DFT results

r2SCAN predicts that Ti2Cu3 in I4/mmm has a ħω_p of 2.53 eV, a Fermi velocity vF (rms) of 2.54 ×10⁵ m/s, a ρ·λ of 22.6 ×10⁻¹⁶ Ω m², a lowest plasma frequency ωp of 1.65 eV, a maximum Drude plasma frequency of 2.87 eV and a resistivity scaling figure of merit ρλ for the best axis of 18.3 ×10⁻¹⁶ Ω m².
r2SCAN predicts that LiWPt6 in P4/mmm has a ħω_p of 3.41 eV, a Fermi velocity vF (rms) of 3.53 ×10⁵ m/s, a ρ·λ of 17.0 ×10⁻¹⁶ Ω m², a lowest plasma frequency ωp of 2.77 eV, a maximum Drude plasma frequency of 3.69 eV and a resistivity scaling figure of merit ρλ for the best axis of 14.9 ×10⁻¹⁶ Ω m².
r2SCAN gives Ta4Co3 in P6/mmm a ħω_p of 3.47 eV, a Fermi velocity vF (rms) of 2.60 ×10⁵ m/s, a ρ·λ of 12.3 ×10⁻¹⁶ Ω m², a lowest plasma frequency ωp of 3.06 eV, a maximum Drude plasma frequency of 4.16 eV and a resistivity scaling figure of merit ρλ for the best axis of 9.30 ×10⁻¹⁶ Ω m².
r2SCAN predicts that Cr2FeNi9 in P4/mmm has a ħω_p of 3.60 eV, a Fermi velocity vF (rms) of 2.38 ×10⁵ m/s, a ρ·λ of 10.8 ×10⁻¹⁶ Ω m², a lowest plasma frequency ωp of 2.98 eV, a maximum Drude plasma frequency of 3.87 eV and a resistivity scaling figure of merit ρλ for the best axis of 9.44 ×10⁻¹⁶ Ω m².
r2SCAN gives Fe3Rh12Al in P4/mmm a ħω_p of 4.10 eV, a Fermi velocity vF (rms) of 3.26 ×10⁵ m/s, a ρ·λ of 10.8 ×10⁻¹⁶ Ω m², a lowest plasma frequency ωp of 3.11 eV, a maximum Drude plasma frequency of 4.51 eV and a resistivity scaling figure of merit ρλ for the best axis of 9.15 ×10⁻¹⁶ Ω m².
r2SCAN gives ordered BaZn2Ge0.5Si1.5 in P-4m2 a ħω_p of 4.69 eV, a Fermi velocity vF (rms) of 8.94 ×10⁵ m/s, a ρ·λ of 22.1 ×10⁻¹⁶ Ω m², a lowest plasma frequency ωp of 1.87 eV, a maximum Drude plasma frequency of 5.59 eV and a resistivity scaling figure of merit ρλ for the best axis of 16.3 ×10⁻¹⁶ Ω m².
r2SCAN gives VZn13 in C2/m a ħω_p of 3.09 eV, a Fermi velocity vF (rms) of 4.49 ×10⁵ m/s, a ρ·λ of 25.4 ×10⁻¹⁶ Ω m², a lowest plasma frequency ωp of 2.80 eV, a maximum Drude plasma frequency of 3.36 eV and a resistivity scaling figure of merit ρλ for the best axis of 22.1 ×10⁻¹⁶ Ω m².
r2SCAN gives tetragonal PdO in P42/mmc a ħω_p of 1.40 eV, a Fermi velocity vF (rms) of 2.37 ×10⁵ m/s, a ρ·λ of 65.7 ×10⁻¹⁶ Ω m², a lowest plasma frequency ωp of 1.11 eV, a maximum Drude plasma frequency of 1.52 eV and a resistivity scaling figure of merit ρλ for the best axis of 58.2 ×10⁻¹⁶ Ω m².
r2SCAN predicts that La3Mg in Pm-3m has a ħω_p of 4.00 eV, a Fermi velocity vF (rms) of 4.38 ×10⁵ m/s and a ρ·λ of 14.0 ×10⁻¹⁶ Ω m².
r2SCAN gives Hf2Ni6Ge in P-3m1 a ħω_p of 3.26 eV, a Fermi velocity vF (rms) of 2.99 ×10⁵ m/s, a ρ·λ of 15.6 ×10⁻¹⁶ Ω m², a lowest plasma frequency ωp of 2.87 eV, a maximum Drude plasma frequency of 3.93 eV and a resistivity scaling figure of merit ρλ for the best axis of 13.5 ×10⁻¹⁶ Ω m².
r2SCAN gives Sc2HfRu3Ge3 in Amm2 a ħω_p of 3.59 eV, a Fermi velocity vF (rms) of 4.74 ×10⁵ m/s, a ρ·λ of 18.9 ×10⁻¹⁶ Ω m², a lowest plasma frequency ωp of 1.14 eV, a maximum Drude plasma frequency of 5.95 eV and a resistivity scaling figure of merit ρλ for the best axis of 7.05 ×10⁻¹⁶ Ω m².
r2SCAN gives Ca2RhPt3As4 in P-4m2 a ħω_p of 3.61 eV, a Fermi velocity vF (rms) of 3.89 ×10⁵ m/s, a ρ·λ of 17.0 ×10⁻¹⁶ Ω m², a lowest plasma frequency ωp of 2.89 eV, a maximum Drude plasma frequency of 3.92 eV and a resistivity scaling figure of merit ρλ for the best axis of 13.8 ×10⁻¹⁶ Ω m².
r2SCAN predicts that Ni2CuAl in P4/mmm has a ħω_p of 4.02 eV, a Fermi velocity vF (rms) of 5.57 ×10⁵ m/s, a ρ·λ of 17.9 ×10⁻¹⁶ Ω m², a lowest plasma frequency ωp of 3.49 eV, a maximum Drude plasma frequency of 4.92 eV and a resistivity scaling figure of merit ρλ for the best axis of 12.6 ×10⁻¹⁶ Ω m².
r2SCAN predicts that BaPdAu in P-6m2 has a ħω_p of 4.03 eV, a Fermi velocity vF (rms) of 7.09 ×10⁵ m/s, a ρ·λ of 21.6 ×10⁻¹⁶ Ω m², a lowest plasma frequency ωp of 2.58 eV, a maximum Drude plasma frequency of 4.58 eV and a resistivity scaling figure of merit ρλ for the best axis of 16.3 ×10⁻¹⁶ Ω m².
r2SCAN gives Sc2HfZrN4 in P2/m a ħω_p of 6.29 eV, a Fermi velocity vF (rms) of 8.77 ×10⁵ m/s, a ρ·λ of 11.3 ×10⁻¹⁶ Ω m², a lowest plasma frequency ωp of 6.20 eV, a maximum Drude plasma frequency of 6.45 eV and a resistivity scaling figure of merit ρλ for the best axis of 10.8 ×10⁻¹⁶ Ω m².
r2SCAN predicts that Ca2Mg3Pd4 in Cmce has a ħω_p of 3.28 eV, a Fermi velocity vF (rms) of 5.02 ×10⁵ m/s, a ρ·λ of 24.7 ×10⁻¹⁶ Ω m², a lowest plasma frequency ωp of 3.07 eV, a maximum Drude plasma frequency of 3.53 eV and a resistivity scaling figure of merit ρλ for the best axis of 22.1 ×10⁻¹⁶ Ω m².
r2SCAN predicts that Co3Mn3S8 in R-3m has a ħω_p of 1.38 eV, a Fermi velocity vF (rms) of 1.92 ×10⁵ m/s, a ρ·λ of 58.1 ×10⁻¹⁶ Ω m², a lowest plasma frequency ωp of 1.25 eV, a maximum Drude plasma frequency of 1.61 eV and a resistivity scaling figure of merit ρλ for the best axis of 44.3 ×10⁻¹⁶ Ω m².
r2SCAN predicts that Zn2In3 in P63/mmc has a ħω_p of 6.63 eV, a Fermi velocity vF (rms) of 10.8 ×10⁵ m/s, a ρ·λ of 12.7 ×10⁻¹⁶ Ω m², a lowest plasma frequency ωp of 6.46 eV, a maximum Drude plasma frequency of 6.71 eV and a resistivity scaling figure of merit ρλ for the best axis of 12.4 ×10⁻¹⁶ Ω m².
r2SCAN gives HfZr3Ge2C2 in P3m1 a ħω_p of 4.43 eV, a Fermi velocity vF (rms) of 5.73 ×10⁵ m/s, a ρ·λ of 15.9 ×10⁻¹⁶ Ω m², a lowest plasma frequency ωp of 3.17 eV, a maximum Drude plasma frequency of 4.93 eV and a resistivity scaling figure of merit ρλ for the best axis of 13.4 ×10⁻¹⁶ Ω m².
r2SCAN predicts that Nb2AuC in R-3m has a ħω_p of 4.95 eV, a Fermi velocity vF (rms) of 5.19 ×10⁵ m/s, a ρ·λ of 11.2 ×10⁻¹⁶ Ω m², a lowest plasma frequency ωp of 4.18 eV, a maximum Drude plasma frequency of 5.29 eV and a resistivity scaling figure of merit ρλ for the best axis of 9.46 ×10⁻¹⁶ Ω m².
r2SCAN gives Ti4CuN2 in Cmcm a ħω_p of 3.01 eV, a Fermi velocity vF (rms) of 2.93 ×10⁵ m/s, a ρ·λ of 16.6 ×10⁻¹⁶ Ω m², a lowest plasma frequency ωp of 2.56 eV, a maximum Drude plasma frequency of 3.69 eV and a resistivity scaling figure of merit ρλ for the best axis of 11.5 ×10⁻¹⁶ Ω m².
r2SCAN+rVV10 gives BaSc2Sb2 in I4/mmm a ħω_p of 2.44 eV, a Fermi velocity vF (rms) of 3.68 ×10⁵ m/s, a ρ·λ of 32.4 ×10⁻¹⁶ Ω m², a lowest plasma frequency ωp of 2.23 eV, a maximum Drude plasma frequency of 2.79 eV and a resistivity scaling figure of merit ρλ for the best axis of 29.8 ×10⁻¹⁶ Ω m².
r2SCAN predicts that CeNiSn2 in Cmcm has a ħω_p of 3.37 eV, a Fermi velocity vF (rms) of 4.24 ×10⁵ m/s, a ρ·λ of 19.7 ×10⁻¹⁶ Ω m², a lowest plasma frequency ωp of 3.07 eV, a maximum Drude plasma frequency of 3.62 eV and a resistivity scaling figure of merit ρλ for the best axis of 17.3 ×10⁻¹⁶ Ω m².
r2SCAN gives ZrZn11Ga in C2/m a ħω_p of 4.97 eV, a Fermi velocity vF (rms) of 7.54 ×10⁵ m/s, a ρ·λ of 17.0 ×10⁻¹⁶ Ω m², a lowest plasma frequency ωp of 4.70 eV, a maximum Drude plasma frequency of 5.42 eV and a resistivity scaling figure of merit ρλ for the best axis of 14.3 ×10⁻¹⁶ Ω m².
r2SCAN gives VCoNiGa in I-4m2 a ħω_p of 2.69 eV, a Fermi velocity vF (rms) of 2.08 ×10⁵ m/s, a ρ·λ of 15.4 ×10⁻¹⁶ Ω m², a lowest plasma frequency ωp of 2.42 eV, a maximum Drude plasma frequency of 3.17 eV and a resistivity scaling figure of merit ρλ for the best axis of 11.6 ×10⁻¹⁶ Ω m².
r2SCAN predicts that ScHfGe2 in Amm2 has a ħω_p of 3.44 eV, a Fermi velocity vF (rms) of 5.00 ×10⁵ m/s, a ρ·λ of 21.3 ×10⁻¹⁶ Ω m², a lowest plasma frequency ωp of 2.54 eV, a maximum Drude plasma frequency of 4.48 eV and a resistivity scaling figure of merit ρλ for the best axis of 12.5 ×10⁻¹⁶ Ω m².
r2SCAN predicts that Hf2CoAs in P21/m has a ħω_p of 2.64 eV, a Fermi velocity vF (rms) of 2.99 ×10⁵ m/s, a ρ·λ of 22.7 ×10⁻¹⁶ Ω m², a lowest plasma frequency ωp of 2.22 eV, a maximum Drude plasma frequency of 3.06 eV and a resistivity scaling figure of merit ρλ for the best axis of 17.9 ×10⁻¹⁶ Ω m².
r2SCAN predicts that TiNiRuGa in F-43m has a ħω_p of 3.62 eV, a Fermi velocity vF (rms) of 3.59 ×10⁵ m/s, a ρ·λ of 14.2 ×10⁻¹⁶ Ω m² and a spin polarization of the current of 55 %.
r2SCAN+rVV10 predicts that BiHfSe in C2/m has a ħω_p of 3.73 eV, a Fermi velocity vF (rms) of 7.07 ×10⁵ m/s, a ρ·λ of 27.4 ×10⁻¹⁶ Ω m², a lowest plasma frequency ωp of 1.75 eV, a maximum Drude plasma frequency of 4.94 eV and a resistivity scaling figure of merit ρλ for the best axis of 16.8 ×10⁻¹⁶ Ω m².
r2SCAN+rVV10 gives NbNi2Te2Se in P21/m a ħω_p of 1.77 eV, a Fermi velocity vF (rms) of 2.47 ×10⁵ m/s, a ρ·λ of 42.5 ×10⁻¹⁶ Ω m², a lowest plasma frequency ωp of 0.57 eV, a maximum Drude plasma frequency of 2.73 eV and a resistivity scaling figure of merit ρλ for the best axis of 19.0 ×10⁻¹⁶ Ω m².
r2SCAN gives Nb3Mo2Fe in Cmmm a ħω_p of 5.20 eV, a Fermi velocity vF (rms) of 5.22 ×10⁵ m/s, a ρ·λ of 10.6 ×10⁻¹⁶ Ω m², a lowest plasma frequency ωp of 4.81 eV, a maximum Drude plasma frequency of 5.65 eV and a resistivity scaling figure of merit ρλ for the best axis of 9.62 ×10⁻¹⁶ Ω m².
r2SCAN+rVV10 gives V2PTe2 in R-3m a ħω_p of 1.65 eV, a Fermi velocity vF (rms) of 2.38 ×10⁵ m/s, a ρ·λ of 46.0 ×10⁻¹⁶ Ω m², a lowest plasma frequency ωp of 0.68 eV, a maximum Drude plasma frequency of 1.96 eV and a resistivity scaling figure of merit ρλ for the best axis of 33.1 ×10⁻¹⁶ Ω m².